DFT results

With ωB97M-V//ωB97X-D3(BJ), we obtain for the gas-phase ion-pair formation e⁻ + SiHFCl2 → SiHFCl⁺ + Cl⁻ + e⁻ (remark: not checked against measurements) a 0 K thermochemical threshold energy of 9.27 eV.
With ωB97M-V//ωB97X-D3(BJ), we obtain for the gas-phase dissociative ionization e⁻ + Zn(GeH3)Cl → Zn(GeH3)⁺ + Cl + 2 e⁻ (remark: not checked against measurements) a 0 K thermochemical threshold energy of 11.37 eV.
Calculations on electron-impact cracking of HfCl3(OSiH3) gas to HfCl3⁺ + SiH3O + 2e⁻ with CCSD(T)//ωB97X-D3(BJ) (remark: not checked against measurements) yield a 0 K thermochemical threshold energy of 13.99 eV.
With r²SCAN-D4//ωB97X-D3(BJ), we obtain for the gas-phase ion-pair formation e⁻ + NiCl2(py) → NiCl(py)⁺ + Cl⁻ + e⁻ (py: pyridine) (remark: not checked against measurements) a 0 K thermochemical threshold energy of 7.18 eV.
With PBE0-D3(BJ)//ωB97X-D3(BJ), we obtain for the gas-phase dissociative electron attachment e⁻ + Ni(C2Me2)(CO)2 → Ni(C2Me2)(CO)⁻ + CO (C2Me2: 2-butyne) (remark: not checked against measurements; the double hybrid and the other functionals disagree) a 0 K thermochemical threshold energy of 1.14 eV.
Calculations on the gas-phase dissociative ionization e⁻ + BH(OMe)2 → BH(OMe)⁺ + OCH3 + 2 e⁻ with CCSD(T)//ωB97X-D3(BJ) (remark: not checked against measurements) yield a 0 K thermochemical threshold energy of 12.18 eV.
Calculations on the dissociative attachment process e + SnHCl2 → Cl + SnHCl⁻ in the gas phase with ωB97M-V//ωB97X-D3(BJ) (remark: not checked against measurements) yield a 0 K thermochemical threshold energy of 1.05 eV.
Calculations on the gas-phase ion-pair formation e⁻ + SeH(iPr) → SeH⁻ + iPr⁺ + e⁻ with ωB97M-V//ωB97X-D3(BJ) (remark: not checked against measurements) yield a 0 K thermochemical threshold energy of 7.69 eV.
With CCSD(T)//ωB97X-D3(BJ), we obtain for the gas-phase reaction e + InBr3(CO) → InBr2(CO) + Br⁺ + 2e (remark: not checked against measurements) a 0 K thermochemical threshold energy of 14.97 eV.
Calculations on the gas-phase dissociative electron attachment e⁻ + SnMe2 → SnMe + CH3⁻ with r²SCAN-D4//ωB97X-D3(BJ) (remark: not checked against measurements) yield a 0 K thermochemical threshold energy of 2.29 eV.
Calculations on the formation of the SnH2(CF3)⁺/H⁻ ion pair in electron collisions with free SnH3(CF3) molecules with B2GP-PLYP-D3(BJ)//ωB97X-D3(BJ) (remark: not checked against measurements) yield a 0 K thermochemical threshold energy of 10.64 eV.
Calculations on electron-impact cracking of W(CO)2(N2) gas to W(CO)(N2)⁺ + CO + 2e⁻ with B2GP-PLYP-D3(BJ)//ωB97X-D3(BJ) (remark: not checked against measurements) yield a 0 K thermochemical threshold energy of 9.82 eV.
With CCSD(T)//ωB97X-D3(BJ), we obtain for dissociative electron attachment to gas-phase AsF2Cl yielding F⁻ and AsFCl (remark: not checked against measurements) a 0 K thermochemical threshold energy of 1.45 eV.
Calculations on electron-attachment-induced C2H4 loss from gas-phase YCl3(C2H4) giving YCl3⁻ with ωB97M-V//ωB97X-D3(BJ) (remark: not checked against measurements) yield a 0 K thermochemical threshold energy of -0.64 eV.
With PBE0-D3(BJ)//ωB97X-D3(BJ), we obtain for the gas-phase ion-pair formation e⁻ + PhPO3H2 → C6H6O2P⁺ (SMILES O=[P](O)c1ccccc1) + OH⁻ + e⁻ (parent molecule: phenylphosphonic acid) (remark: not checked against measurements) a 0 K thermochemical threshold energy of 10.23 eV.
Calculations on the gas-phase dissociative electron attachment e⁻ + Ti(SiH3)Cl3 → TiCl3 + SiH3⁻ with r²SCAN-D4//ωB97X-D3(BJ) (remark: not checked against measurements) yield a 0 K thermochemical threshold energy of 0.45 eV.
With B2GP-PLYP-D3(BJ)//ωB97X-D3(BJ), we obtain for the gas-phase dissociative ionization e⁻ + Ta(OEt)2 → Ta(OEt)⁺ + OEt + 2 e⁻ (remark: not checked against measurements; a ground state's spin is unsure; a structure keeps a stray imaginary mode) a 0 K thermochemical threshold energy of 11.99 eV.
Calculations on the gas-phase ion-pair formation e⁻ + MgMe → Mg⁺ + CH3⁻ + e⁻ with B2GP-PLYP-D3(BJ)//ωB97X-D3(BJ) (remark: not checked against measurements) yield a 0 K thermochemical threshold energy of 8.62 eV.
Calculations on the gas-phase dissociative electron attachment e⁻ + IrMe → Ir⁻ + CH3 with PBE0-D3(BJ)//ωB97X-D3(BJ) (remark: not checked against measurements) yield a 0 K thermochemical threshold energy of 1.35 eV.
Calculations on the formation of the InCl(NH2)⁺/Cl⁻ ion pair in electron collisions with free InCl2(NH2) molecules with CCSD(T)//ωB97X-D3(BJ) (remark: not checked against measurements) yield a 0 K thermochemical threshold energy of 7.78 eV.
With ωB97M-V//ωB97X-D3(BJ), we obtain for the gas-phase dissociative ionization e⁻ + Ta(vinyl)F4 → Ta(vinyl)F3 + F⁺ + 2 e⁻ (remark: not checked against measurements) a 0 K thermochemical threshold energy of 23.49 eV.
With ωB97M-V//ωB97X-D3(BJ), we obtain for the reaction SiCl3(NCO)(g) + e⁻ → SiCl3(g) + NCO⁻(g) (remark: not checked against measurements) a 0 K thermochemical threshold energy of 1.63 eV.
With B2GP-PLYP-D3(BJ)//ωB97X-D3(BJ), we obtain for the gas-phase dissociative ionization e⁻ + IrH(PF3)3 → Ir(PF3)3⁺ + H + 2 e⁻ (remark: not checked against measurements) a 0 K thermochemical threshold energy of 10.93 eV.
With PBE0-D3(BJ)//ωB97X-D3(BJ), we obtain for the reaction Nb(OH)4(g) + e⁻ → Nb(OH)3(g) + OH⁻(g) (remark: not checked against measurements; a ground state's spin is unsure) a 0 K thermochemical threshold energy of 3.00 eV.
With r²SCAN-D4//ωB97X-D3(BJ), we obtain for the gas-phase dissociative electron attachment e⁻ + Hmmp → CH3OCH2C(CH3)OH⁻ + CH3 (parent molecule: 1-methoxy-2-methyl-2-propanol) (remark: not checked against measurements) a 0 K thermochemical threshold energy of 3.30 eV.
With PBE0-D3(BJ)//ωB97X-D3(BJ), we obtain for the gas-phase dissociative electron attachment e⁻ + C5Me5H → C5Me5⁻ + H (parent molecule: pentamethylcyclopentadiene) (remark: not checked against measurements) a 0 K thermochemical threshold energy of 1.92 eV.
With PBE0-D3(BJ)//ωB97X-D3(BJ), we obtain for the gas-phase dissociative ionization e⁻ + Cu(nacnac)(CO) → Cu(nacnac) + CO⁺ + 2 e⁻ (nacnac: N,N'-dimethyl-2,4-pentanediiminato) (remark: not checked against measurements) a 0 K thermochemical threshold energy of 15.43 eV.
Calculations on the dissociative attachment process e + HOI → H + IO⁻ in the gas phase with PBE0-D3(BJ)//ωB97X-D3(BJ) (remark: not checked against measurements) yield a 0 K thermochemical threshold energy of 1.75 eV.
Calculations on the gas-phase dissociative ionization e⁻ + B(CH2Ph)Cl2 → BCl2⁺ + CH2Ph + 2 e⁻ with r²SCAN-D4//ωB97X-D3(BJ) (remark: not checked against measurements) yield a 0 K thermochemical threshold energy of 11.03 eV.
With ωB97M-V//ωB97X-D3(BJ), we obtain for the gas-phase ion-pair formation e⁻ + Ga(NMe2)2 → Ga(NMe2)⁺ + NMe2⁻ + e⁻ (remark: not checked against measurements) a 0 K thermochemical threshold energy of 7.85 eV.
With PBE0-D3(BJ)//ωB97X-D3(BJ), we obtain for the gas-phase ion-pair formation e⁻ + BHF → BF⁺ + H⁻ + e⁻ (remark: not checked against measurements) a 0 K thermochemical threshold energy of 12.50 eV.
Calculations on the gas-phase ion-pair formation e⁻ + Mo(C6H6)(CO)3 → Mo(C6H6)(CO)2⁻ + CO⁺ + e⁻ with ωB97M-V//ωB97X-D3(BJ) (remark: not checked against measurements) yield a 0 K thermochemical threshold energy of 15.23 eV.